DFT results

crystal; system; theory; remark; result
amorphous-phase InGaZnO₄; "Ga atom (neighbours O at 1.79, 1.85 and 1.89 Å; H at 1.61 Å; nearest metal Ga at 2.99 Å; 1.61 Å from the defect) at an O vacancy holding one H (charge +1; as H on metal; the missing O was bonded to 1 In, 1 Ga and 2 Zn; nearest metals Ga at 1.9 Å, Zn at 2.3 Å, Zn at 2.4 Å, In at 2.5 Å and Zn at 3.2 Å)"; r2SCAN ΔSCF; "not checked against measurements; a learned potential made the glass; without the cell's charged background, about 0.2 eV higher per unit of positive charge"; Ga 2p core-level binding energy shift relative to the Ga average in the defect-free film -0.09 eV
β-Ga₂O₃; Ti atom occupying a Ga lattice site (Ti_Ga), charge +1, on the Ga site with 6 O at 1.94 to 2.08 Å, atom: Ga with 4 O at 1.82 to 1.87 Å, 3.3 Å from the defect; PBEsol ΔSCF on r2SCAN geometries; such values missed their lab check, which had only other elements; "Ga 2p XPS chemical shift vs. the equivalent site in the defect-free crystal 0.47 eV; Ga 2p binding energy minus its site-averaged value in the defect-free lattice 0.54 eV"
α-GaN; Mo atom occupying a Ga lattice site (Mo_Ga), charge +3, atom: Ga with 4 N at 1.91 to 2.08 Å, 3.3 Å from the defect; r2SCAN ΔSCF; such values missed their lab check, which had only other elements; "Ga 2p core-level shift relative to the perfect crystal 1.37 eV; initial-state Ga 2p binding-energy shift with respect to the pristine crystal 1.42 eV; ΔEB(Ga 2p) due to final-state effects (vs. the pristine host) -0.05 eV"
amorphous indium gallium zinc oxide with an atomic ratio of In:Ga:Zn = 1:3:2; "Ga atom (with a share of the trapped electrons; neighbours O at 1.85, 1.88 and 1.98 Å; nearest metal Ga at 2.40 Å; 5.26 Å from the defect) at interstitial H (charge -1; as a hydroxyl; nearest metals Zn at 2.6 Å, In at 2.6 Å, In at 2.7 Å, Ga at 3.0 Å and Ga at 3.1 Å)"; HSE06 ΔSCF on r2SCAN geometries; "not checked against measurements; a learned potential made the glass; metals trap two of the electrons, and in HSE06 such forms are almost never as stable as charge +1; without the cell's charged background, about 0.2 eV higher per unit of positive charge"; Ga 2p core-level binding energy shift relative to the Ga average in the defect-free film -0.55 eV
amorphous indium gallium zinc oxide with an atomic ratio of In:Ga:Zn = 2:1:1; "Ga atom (neighbours O at 1.84, 1.85 and 1.91 Å; H at 1.62 Å; nearest metal Zn at 2.69 Å; 1.62 Å from the defect) at an O vacancy holding one H (charge +1; as H on metal; the missing O was bonded to 2 Ga and 1 Zn; nearest metals Ga at 1.8 Å, Zn at 1.9 Å, Ga at 2.6 Å, Ga at 2.7 Å and Ga at 3.7 Å)"; r2SCAN ΔSCF; "not checked against measurements; a learned potential made the glass; without the cell's charged background, about 0.2 eV higher per unit of positive charge"; Ga 2p core-level binding energy shift relative to the Ga average in the defect-free film 0.20 eV